Computed values

When the (100) surface of Co1 Mn3 [#139] (3.5 Å film) is calculated with DFT (PBEsol), the magnetization M is 3.19 μ_B/atom.
When Ho1 Ru2 Si2 [#139] is calculated with optPBE-vdW, the magnetization M is 0.75 μ_B/atom.